Computed values

Q: What does r²SCAN on r²SCAN+rVV10 geometries give for a vacancy of O at the 180° domain wall on (100) in polar orthorhombic (Pca21) HfO2 (with the tetragonal pattern kept and the polar layers in register, charge 0, defect at (0.25, 0.25, 0.25) of the non-polar parent's cell, 4-fold O site, one defect per 51 Å² of wall) (remark: not checked against measurements; the fixed cell favours places midway through a step)?
A: The binding energy to the wall (positive if they attract) is 0.036 eV.

Task: estimate the LDA on r²SCAN+rVV10 geometries result for 180° domain wall on (010) in ferroelectric orthorhombic Pca2_1 HfO$_2$ with N substituted for O at the wall (with the tetragonal pattern reversed and the polar layers in register, which is locally Pbca, at +1% biaxial strain across the polar axis, charge -1, defect at (0.25, 0.25, 0.25) of the non-polar parent's cell, 4-fold O site, one defect per 53 Å² of wall) (remark: not checked against measurements; uncorrected for its images' field, which can attract the wall).
Answer: binding energy to the wall (positive if they attract) 0.008 eV and size of its energy difference between the two domains 0.000 eV

Q: What does r²SCAN on r²SCAN+rVV10 geometries give for an O-site vacancy defect within a 180° ferroelectric domain wall lying in the (100) plane of tetragonal PbTiO$_3$ (SrTiO$_3$-clamped a and b axes, net charge +2 on the defect, crystal coordinates (0, 0.5, 0.5) in the non-polar parent cell, defect density on the wall 1 per 65 Å²) (remark: not checked against measurements; uncorrected for its images' field, which can attract the wall)?
A: The binding energy to the wall (positive if they attract) is 0.303 eV and the size of its energy difference between the two domains is 0.001 eV.

Task: estimate the LDA on r²SCAN+rVV10 geometries result for paired Al_Hf and V_O at the 180° DW on (010) in o-HfO$_2$ (Pca2_1) (same sign of tetragonal distortion in both domains, no polar-layer offset, defect of charge +1 at fractional coordinates (0, 0, 0) and (0.25, -0.25, -0.25) of the paraelectric parent, 3-coordinated oxygen site, wall area 53 Å² per defect) (remark: not checked against measurements; uncorrected for its images' field, which can attract the wall).
Answer: binding energy to the wall (positive if they attract) 0.329 eV and size of its energy difference between the two domains 0.033 eV

Task: estimate the r²SCAN+rVV10 result for 180° domain wall on (100) in ferroelectric orthorhombic Pca2_1 ZrO$_2$ with Si substituted for Zr at the wall (with the tetragonal pattern reversed and the polar layers in register, charge 0, defect at (0, 0, 0) of the non-polar parent's cell, one defect per 51 Å² of wall) (remark: not checked against measurements; the defect partly reverses its neighbours; the two domains differ here, though by symmetry they shouldn't; the wall slides freely from some places).
Answer: binding energy to the wall (positive if they attract) -0.113 eV

Q: What does r²SCAN+rVV10 give for V_O at the 180° (010) domain wall in orthorhombic Pca2_1 Hf$_{0.5}$Zr$_{0.5}$O$_2$ (with the tetragonal pattern reversed and the polar layers in register, which is locally Pbca, cations ordered in planes that alternate along c, charge 0, defect at (0.25, 0.25, 0.25) of the non-polar parent's cell, 4-fold O site, one defect per 53 Å² of wall) (remark: not checked against measurements)?
A: The binding energy to the wall (positive if they attract) is 0.002 eV and the size of its energy difference between the two domains is 0.026 eV.

Task: estimate the LDA on r²SCAN+rVV10 geometries result for paired La_Hf and V_O at the 180° DW on (010) in o-Hf$_{0.5}$Zr$_{0.5}$O$_2$ (Pca2_1) (with the tetragonal pattern reversed and the polar layers in register, which is locally Pbca, cations ordered in planes that alternate along c, charge +1, defect at (0, 0, 0) and (0.25, -0.25, 0.25) of the non-polar parent's cell, 3-fold O site, one defect per 53 Å² of wall) (remark: not checked against measurements; the defect's form is only metastable; uncorrected for its images' field, which can attract the wall).
Answer: binding energy to the wall (positive if they attract) 0.065 eV and size of its energy difference between the two domains 0.001 eV

Q: What does r²SCAN+rVV10 give for a vacancy of O at the 180° domain wall on (100) in polar orthorhombic (Pca21) ZrO2 (with the tetragonal pattern reversed and the polar layers in register, charge +2, defect at (0.25, 0.75, 0.25) of the non-polar parent's cell, 3-fold O site, one defect per 51 Å² of wall) (remark: not checked against measurements; the wall slides freely from some places; the wall is held partway through a step, so it depends on the defects' spacing; uncorrected for its images' field, which can attract the wall)?
A: The binding energy to the wall (positive if they attract) is 1.056 eV.

Q: What does r²SCAN on r²SCAN+rVV10 geometries give for 180° domain wall on (100) in ferroelectric orthorhombic Pca2_1 ZrO$_2$ with Hf substituted for Zr at the wall (unflipped tetragonal distortion, zero polar-layer shift across the wall, q = 0, defect at x = 0, y = 0, z = 0 of the nonpolar parent cell, areal density 1/(51 Å²) on the wall) (remark: not checked against measurements; the fixed cell favours places midway through a step)?
A: The binding energy to the wall (positive if they attract) is -0.003 eV.

Task: estimate the r²SCAN+rVV10 result for Nb replacing Ti at the 180° (100) DW in tetragonal-phase BaTiO$_3$ (SrTiO$_3$-clamped a and b axes, net charge +1 on the defect, crystal coordinates (0.5, 0.5, 0.5) in the non-polar parent cell, defect density on the wall 1 per 65 Å²) (remark: not checked against measurements; uncorrected for its images' field, which can attract the wall).
Answer: binding energy to the wall (positive if they attract) 0.003 eV and size of its energy difference between the two domains 0.000 eV

Task: estimate the PBEsol on r²SCAN+rVV10 geometries result for paired Y_Hf and V_O at the 180° DW on (010) in o-HfO$_2$ (Pca2_1) (X$_2$^- mode changes sign across the DW, polar layers unshifted (locally Pbca), q = +1, pair at (0, 0, 0) and (0.25, -0.25, -0.25) in the nonpolar reference cell, O_3c site, 1 pair/53 Å² of DW) (remark: not checked against measurements; uncorrected for its images' field, which can attract the wall).
Answer: binding energy to the wall (positive if they attract) 0.005 eV and size of its energy difference between the two domains 0.196 eV

Task: estimate the LDA on r²SCAN+rVV10 geometries result for As substituting for N at the 180° domain wall on (10$\bar{1}$0) in wurtzite AlN (IDB* zigzag wall, q = 0, 93 Å² of wall per defect) (remark: not checked against measurements).
Answer: binding energy to the wall (positive if they attract) 0.034 eV and size of its energy difference between the two domains 0.000 eV

Q: What does r²SCAN+rVV10 give for As in place of N at the 180° domain wall on (10-10) in wurtzite GaN (the zigzag inversion boundary IDB*, charge 0, one defect per 99 Å² of wall) (remark: not checked against measurements)?
A: The binding energy to the wall (positive if they attract) is 0.025 eV and the size of its energy difference between the two domains is 0.000 eV.

Q: What does r²SCAN+rVV10 give for N replacing O at the 180° (100) DW in tetragonal-phase PbTiO$_3$ (SrTiO$_3$-clamped a and b axes, net charge -1 on the defect, crystal coordinates (0.5, 0, 0.5) in the non-polar parent cell, defect density on the wall 1 per 65 Å²) (remark: not checked against measurements; uncorrected for its images' field, which can attract the wall)?
A: The binding energy to the wall (positive if they attract) is 0.043 eV and the size of its energy difference between the two domains is 0.001 eV.

Task: estimate the HSE06 on r²SCAN+rVV10 geometries result for Y in place of Al at the 180° domain wall on (21-30) in wurtzite AlN (an IDB* with a kink every 2½ cells, whose step moves those kinks, at +2% biaxial strain across the polar axis, charge 0, one defect per 82 Å² of wall) (remark: not checked against measurements).
Answer: binding energy to the wall (positive if they attract) 0.153 eV and size of its energy difference between the two domains 0.000 eV

Q: What does PBEsol on r²SCAN+rVV10 geometries give for Nb replacing Ti at the 180° (100) DW in tetragonal-phase PbTiO$_3$ (SrTiO$_3$-clamped a and b axes, net charge +1 on the defect, crystal coordinates (0.5, 0.5, 0.5) in the non-polar parent cell, defect density on the wall 1 per 65 Å²) (remark: not checked against measurements; uncorrected for its images' field, which can attract the wall)?
A: The binding energy to the wall (positive if they attract) is 0.027 eV and the size of its energy difference between the two domains is 0.000 eV.